Computed values

Crystal & Space group & Case & Method & Remark & Result \\
\hline
α-cristobalite SiO2(101) slab bearing 4.9 single silanols (≡Si-OH) per square nanometer of surface & - & band of the O-H stretch of OH bonded to Mg and Si (one mode per cell) at the reacting site after the step O-SiMe3* + MgCp2 → O-Mg(C5H5)* + Si(C5H5)Me3 (earlier: SiMe3(NMe2) binds at O-H and loses NMe2 as HNMe2), cell area 1.6 nm² & r2SCAN+rVV10 & the product may have lower forms & bond length averaged over the stretching bonds 0.966 Å; Cartesian spring constant between the bonded atoms along the internuclear axis 47.8 eV/Å² \\
hydroxylated monoclinic HfO2(-111), with 2.3 terminal OH and 2.3 bridging OH per nm² & - & N atom (in C2CoNO3; bonded to O and Co) of the adsorbed product of the step Co(CO)3(NO) → Co(CO)2(NO)* + CO, coverage 0.76 per nm² & PBEsol ΔSCF on r2SCAN+rVV10 geometries & its lab check passed, but had no case like this; the product may have lower forms; less sure, as electrons probably drifted into a level that the hole pulls down & EB(N 1s) (adsorbate-free surface E_vac = 0, calibrated to one experimental line) 406.70 eV \\
reaction Ru(chd)(CO)3* → Ru(chd)(CO)2* + CO* on Ru(10-15) & - & chd: 1,3-cyclohexadiene & optB88-vdW//rev-vdW-DF2 & the same calculation in rev-vdW-DF2 missed its lab check; the barrier may be far too high, as the path may not begin at the reactant's lowest pose; it probably has a faster way to split & activation energy (Ea) relative to the adsorbed reactant state 0.56 eV \\
surface-bound SiBr2Cl on (210)-oriented HfSi (silicon termination, axial lengths b < c < a) & - & - & r2SCAN+rVV10//rev-vdW-DF2 & the same calculation in rev-vdW-DF2 missed its lab check; some starts fell apart, so it may be short-lived & formation energy relative to HCl(g), SiH4(g), HBr(g) and H2(g) -4.51 eV \\
single In adatom at a close-packed step on the Mo(110) surface & - & - & r2SCAN+rVV10 & this method missed its lab check on barriers; the slab's magnetism may be an artefact & hopping activation energy on the upper side of the step, on the terrace 0.279 eV; Ea for hopping along the step foot 0.304 eV; downhill hopping barrier across the step, from the upper edge 0.621 eV; Schwoebel barrier for hopping over the step edge (descent saddle less terrace saddle) 0.464 eV; energy barrier for an adatom at the upper step edge to descend by exchange with a step-edge atom 1.162 eV; additional step-edge barrier for exchange descent, taken as descent saddle energy minus terrace saddle energy 1.005 eV \\
silicon & - & Te-Au pair (Te_Si–Au_Si), charge +1, spin 1, about C3v symmetry, nucleus: Te with 3 Si at 2.57 Å and 1 Au at 2.74 Å, part of the defect, 2.74 Å from the atom with the most spin & r2SCAN on HSE06 geometries & the ground state is unsure & Voronoi spin population of the atom 0.011 electrons \\
free-standing (11-20) La2O3 slab (hexagonal, P-3m1) comprising 7 cation layers & - & bare slab, Miller indices for a 3.9 × 3.9 × 6.1 Å cell & r2SCAN+rVV10 & the same calculation in HSE06 missed its lab check; the k-mesh can miss a band edge & depth of the bulk valence band maximum below the average of the two surface vacuum levels 4.38 eV \\
HZO & Pc, No. 7 & H-C pair (H_i–C_O), on the O sublattice with 2 Hf and 1 Zr neighbours, average bond length 2.11 Å, total magnetization 1 μB for q = +2 and 0 μB for q = +1, in a metastable structure at q = +1 & DD-r2SCAN & it has rearranged away from the named sites; one charge is never the lowest (negative U); the host also self-traps holes; such values missed their lab check & full width at half maximum of the emission band at 0 K for hole capture at charge +1 0.55 eV \\
fcc Rh Σ9 (221)[1-10] symmetrical tilt grain boundary with Zr impurity & - & one impurity atom per 0.87 nm² & GGA-PBEsol & only its sign in r2SCAN was checked against measurements & Rice-Wang change in cleavage work per impurity atom (negative when embrittling), impurity left in place on cleavage -0.05 eV \\
interstitial O near the interface of SiO2 on Si3N4 & - & 3.0 Å into the amorphous SiO2 from interface 1, bonded to 2 Si at charge 0, bonded to 2 Si at charge -2, Fermi level at the VBM of amorphous Si3N4, against O2 molecules & HSE & one site in one model; its depth differs with its charge; not checked against measurements & formation energy, charge state -1 2.82 eV \\
aqueous-phase scission of the germanium–oxygen bond in Ge(OH)3-OGe(OH)3 (a molecular model for GeO2) by the OH⁻ ion & - & 2 additional explicit H₂O, etchant at 1 mol L⁻¹, associative reaction path & PBE0-D3(BJ)/SMD//B3LYP-D4 & this method missed its lab check & Δ‡G at 25 °C (greatest increase from the reactants or any preceding local minimum) 31.2 kJ mol⁻¹; log10 of the per-bond transition state theory rate in s⁻¹ at 25 °C in 1 M etchant 7.3 \\
bare α-Al2O3(0001) & - & Cl atom (in C2H6ClSi; bonded to Si) of reacted SiMe2Cl2 (split into C2H6ClSi (on O) and Cl (on Al)), coverage 0.73 per nm² & r2SCAN+rVV10 & other products may be lower & r(Cl-Si) 2.09 Å; height above the topmost non-hydrogen atom of the adsorbate-free surface 2.6 Å \\
polar orthorhombic (Pca21) ZrO2 with Sr on 6.25% of the cation sites and Ta on 12.5% of the cation sites & - & zero external stress, one Zr26Ta4Sr2O64 SQS supercell, one domain, index 1 for the long axis and 3 for the polar axis, pointing along P relative to fluorite & DFT-LDA & not checked against measurements & elastic modulus C11 359 GPa; elastic modulus C22 374 GPa; elastic modulus C33 380 GPa; elastic modulus C23 137 GPa; elastic modulus C13 128 GPa; elastic modulus C12 153 GPa \\
non-crystalline Ga-Zn oxide of metal composition Ga:Zn = 2:1 & - & Zn atom (bonded to 4 O; 2.59 Å from the defect) at an O vacancy holding one H (charge +1; as H on metal; the missing O was bonded to 2 Ga and 2 Zn; nearest metals Ga at 1.7 Å, Ga at 2.2 Å, Zn at 2.5 Å, Zn at 2.5 Å and Zn at 2.9 Å) & HSE06 on r2SCAN geometries & such values missed their lab check; a learned potential made the glass & ⁶⁷Zn quadrupole coupling constant (C_Q) 25.5 MHz \\
hexagonal tantalum nitride & P-6m2, No. 187 & substitutional Bi impurity at the N site (Bi_N) & r²SCAN & not checked against measurements & solution energy of Bi relative to bulk Bi and N2 14.16 eV \\
fully OH-capped 4H-SiC(0001) surface, one OH per topmost Si & - & ordered monolayer of the silanetriol C11H26O4Si (O-H* + R-Si(OH)3 → O-Si(OH)2R* + H2O, R = 11-hydroxyundecyl) & rev-vdW-DF2 & not checked against measurements; on the hexagonally stacked one of this polytype's two terraces; the silanes aren't cross-linked; a small difference, which magnifies errors & reaction energy per additional molecule as coverage goes from 3.49 to 4.07 nm⁻² (negative if favourable) -1.5 eV; reaction energy per additional molecule as coverage goes from 4.07 to 4.88 nm⁻² (negative if favourable) 2.2 eV \\
amorphous In-Ga oxide (In:Ga = 1:5) & - & Ga atom (bonded to 4 O; 3.96 Å from the defect) at an O vacancy with one H 4.1 Å away (charge +1; as H on metal; the missing O was bonded to 3 Ga; the metals nearest to the vacant site are Ga at 2.2 Å, Ga at 2.6 Å, Ga at 2.9 Å, Ga at 3.1 Å and Ga at 3.1 Å) & LAK on r2SCAN geometries & such values missed their lab check; a learned potential made the glass & C_Q (e²qQ/h) of ⁷¹Ga -18.3 MHz \\
a-InGaZnO4 (cooling rate 3 K/ps) & - & O atom (bonded to 1 In, 1 Ga and 2 Zn; 2.13 Å from the defect) at interstitial H (charge -1; as a hydroxyl; nearest metals Ga at 2.4 Å, Ga at 2.4 Å, Zn at 2.6 Å, Ga at 3.2 Å and Ga at 3.3 Å) & r²SCAN & not checked against measurements; a learned potential made the glass; it may ionize in a larger cell; metals trap two of the electrons, and in HSE06 such forms are almost never as stable as charge +1; without the cell's charged background, about 0.2 eV higher per unit of positive charge; with the core hole its sign may differ & initial-state ΔBE(O 1s) vs. the O mean in the defect-free film -0.13 eV; initial-state contribution to the O 1s binding energy shift, referenced to the same atom with no defect present 0.14 eV \\
hydroxylated (-111) face of monoclinic-phase ZrO2 bearing 4.5 bridging OH groups per square nanometer & - & Cl atom (bonded to Ti, and to Zr of the surface; one of 2 alike) of intact adsorbed TiCl4, adsorption density 0.75 nm⁻² & r2SCAN on r2SCAN+rVV10 geometries & a bond of the surface opens & Bader effective charge of chlorine in the ground state -0.69 e; q_Bader(Cl) with the core hole (hole charge included) -0.01 e; gain in QTAIM electron population of the adsorbate due to the core hole (exaggerates the charge transfer) 0.19; highest minus lowest initial-state Cl 2p3/2 core-level shift (CLS) among like atoms 0.07 eV \\
regular C-C bond with an added Cl atom near the SiO2/polar-face 4H-SiC interface (model 4) & - & 1.1 Å deep in 4H-SiC, interface 1, Si-face (0001) 4H-SiC/SiO2 & r²SCAN & one site in one model; shallow levels aren't counted; the passivant doesn't stay bonded at the defect; the defect moves or rebonds away from this site; its depth differs with its charge & thermodynamically stable charge state with EF at the 4H-SiC valence band maximum 1 e; q at EF = E_CBM (4H-SiC) -1 e \\
In-Ga-Zn oxide (amorphous, 5:1:6 metal atomic ratio) & - & O atom (bonded to 1 In and 3 Zn; 3.19 Å from the defect) at interstitial H (charge -1; as H on metal; nearest metals Zn at 1.6 Å, In at 2.0 Å, In at 3.3 Å, In at 3.3 Å and Zn at 3.4 Å) & r²SCAN & such values missed their lab check; a learned potential made the glass; usually not the lowest form at this charge; the sign means little, as η is near 1 & C_Q (e²qQ/h) of ¹⁷O -1.83 MHz; electric field gradient asymmetry parameter 0.98 \\
Si-containing symmetric tilt CSL boundary Σ13 (510)[001] in fcc-Cu & - & Cu-site substitution, solute areal density 3.07 nm⁻² & PBEsol + Landauer transport & the same calculation in r2SCAN missed its lab check on pure metals' clean boundaries; may not be converged & additional specific resistance due to the solute 0.143 fΩ m²; area-normalized resistance 0.254 fΩ m²; mean electron reflectance 22.4 %; Landauer conductance per unit cross-sectional area 0.8797 ×10¹⁵ S/m² \\
non-crystalline Ga-Zn oxide of metal composition Ga:Zn = 1:5 & - & O atom (bonded to 4 Zn at 1.95 to 2.06 Å) (the higher in coupling of 2 such), no defects, quench #6 & r²SCAN & such values missed their lab check; a learned potential made the glass & C_Q (e²qQ/h) of ¹⁷O 2.57 MHz; electric field gradient asymmetry parameter 0.35 \\
Fe-on-Ga substitutional defect near the amorphous Al2O3/amorphous InGa3Zn2O8 heterointerface & - & at a depth of 0.4 Å in amorphous InGa3Zn2O8 from interface 1, 4-fold coordinated by O & HSE & one site in one model; the glass itself may hold the carrier; includes a wider rearrangement of the stack; not converged with the cell's size; an unsure charge correction & thermodynamic charge-state transition energy (+3/+2) measured from the valence band top of amorphous InGa3Zn2O8 0.78 eV; trap level (+3/+2) below EC of a-InGa3Zn2O8 2.08 eV; thermodynamic charge-state transition energy (+3/+2) measured from the valence band top of amorphous Al2O3 0.52 eV; trap level (+3/+2) below EC of a-Al2O3 4.92 eV; thermodynamic charge-state transition energy (+1/0) measured from the valence band top of amorphous InGa3Zn2O8 1.90 eV; trap level (+1/0) below EC of a-InGa3Zn2O8 0.96 eV \\
Ti2AlN & P63/mmc & Mn migration by the vacancy mechanism, on Al's site, paired with a vacancy of Al & PBEsol on r2SCAN geometries & - & m_Mn, lowest-energy state 2.95 μ_B \\
the reaction TiI4* + SiCl3* → TiI3* + SiCl3I* on Si-terminated C49-TiSi2(021) (axes a < c < b) & - & - & optB88-vdW//rev-vdW-DF2 & the same calculation in rev-vdW-DF2 missed its lab check; the surface itself rearranges; the barrier may be too low, as DFT didn't follow the whole path & activation barrier with respect to the separately adsorbed reactants 1.50 eV \\
aluminum nitride & - & vacancy-Sc pair (v_N–Sc_Al), charge +1, atom: Al with 3 N at 1.85 to 1.88 Å, 1.9 Å from the defect & r²SCAN & leaves out electrons in basins with no nucleus & ground-state partial charge on aluminum from Bader analysis 1.89 e; shift in the QTAIM atomic charge of Al from its value in the defect-free crystal -0.51 e \\
cleavage of hydrogen from surface-bound CH3NCH2, with CH3NCH and H both staying adsorbed, on NiAl(100) terminated by aluminum & - & - & rev-vdW-DF2 & this method missed its lab check & activation energy (Ea) relative to the adsorbed reactant state 0.65 eV; transition-state energy referenced to the vapor-phase reactant -2.05 eV \\
In-Ga-Zn oxide (amorphous, 3:1:2 metal atomic ratio) & - & In atom (neighbours O at 2.11, 2.12, 2.14 and 2.19 Å; H at 1.82 Å; nearest metal Zn at 2.95 Å; 1.82 Å from the defect) at interstitial H (charge -1; as H on metal; nearest metals In at 1.8 Å, Zn at 2.0 Å, Ga at 2.7 Å, In at 2.8 Å and Zn at 2.9 Å) & HSE06 on r2SCAN geometries & such values missed their lab check, which had only other elements; a learned potential made the glass; usually not the lowest form at this charge; includes a lasting rearrangement of the glass & ¹¹⁵In quadrupolar coupling constant C_Q 272 MHz; electric field gradient asymmetry parameter 0.65 \\
O interstitial near the Si(001) interface with HfSiO4 & - & 7.1 Å into the amorphous HfSiO4 from interface 2, the lower (001) face of Si against HfSiO4, bonded to 1 Hf + 1 O at charge 0, bonded to 1 Hf + 1 Si at charge -2 & HSE & one site in one model & total spin magnetisation in charge state -2 0.00 μ_B; minimum bond length at the O atom (O–Si bond), charge state -2 1.600 Å; atomic charge of O in the intrinsic atomic orbital basis, charge state -2 -0.90 e \\
Pt(111) clean surface & - & reaction MoOCl4 → MoOCl3* + Cl* (dissociative adsorption), 1.07 nm² surface cell & r2SCAN+rVV10 & its electronic state is in doubt; the path was followed in a higher electronic state; the saddle covers only a later part of the step & zero-point vibrational correction to Ea, from the start of the path -0.01 eV \\
isolated Zn adatom on H-terminated Ge(100)-(2×1) (one H per dimer atom) & - & - & rev-vdW-DF2 & the same calculation in r2SCAN+rVV10 missed its lab check on barriers & lowest hopping diffusion barrier 0.079 eV; second-lowest directional hopping barrier for surface diffusion 0.099 eV \\